Calculated properties

## fluorine diffusion from below toward the θ-CuAl2(001) surface with Al termination, 1.4 F atoms/nm², from the lowest-energy site at a depth of 2.15–5 Å to the lowest-energy site within 2.15 Å below the surface
BEEF-vdW + harmonic transition-state theory on rescaled rev-vdW-DF2 geometries and vibrations results
remark: not checked against measurements
base-10 logarithm of the rate constant in s⁻¹ at 200 °C: 6.1
base-10 logarithm of the rate constant in s⁻¹ at 300 °C: 7.3
base-10 logarithm of the rate constant in s⁻¹ at 400 °C: 8.1

## amorphous SrTiO3, reaction Sr-O + H2 → Sr-H + H-O of one molecule with one Sr-O bond, at one 2.36 Å bond picked as typical, with the attacked Sr bonded to 8 O, and the leaving O to 1 Ti and 3 Sr at angles of 102°, 110° and 118° to the bond
transition-state theory on r²SCAN+rVV10 results
remark: not checked against measurements; a learned potential made the glass; other bonds change too; may be several orders of magnitude too high; the search is unsure in glasses with a metal; reducing the cations instead may be far more favourable; includes the molecule's move from another atom, where it may react more easily; the attacked bond doesn't fully break; no tunnelling or back reaction
log10 rate coefficient (s⁻¹, molecule already at the bond, 25 °C): -15.9

## boron ingress at the (110) face of niobium, B coverage 1.6 × 10¹⁴ cm⁻², on-surface → subsurface (to 2.15 Å depth), lowest-energy site for each
BEEF-vdW + harmonic transition-state theory on rescaled rev-vdW-DF2 geometries and vibrations results
remark: not checked against measurements
base-10 logarithm of the rate constant in s⁻¹ at 200 °C: 5.8
base-10 logarithm of the rate constant in s⁻¹ at 300 °C: 7.1
base-10 logarithm of the rate constant in s⁻¹ at 400 °C: 7.9

## inward diffusion of F at the Al-terminated γ-TiAl(110) surface, indices of the four-atom cell, the most weakly bound atom of an adsorbed layer of 10.2 F atoms/nm² (7 per cell), with the others left on the surface, from its most stable site on the surface to that up to 2.15 Å deep
RPBE + harmonic transition-state theory on rescaled rev-vdW-DF2 geometries and vibrations results
remark: not checked against measurements; a lower route may have been missed; rough, as the saddle is mainly a motion of other atoms
base-10 logarithm of the rate constant in s⁻¹ at 200 °C: -14.7
base-10 logarithm of the rate constant in s⁻¹ at 300 °C: -9.9
base-10 logarithm of the rate constant in s⁻¹ at 400 °C: -6.6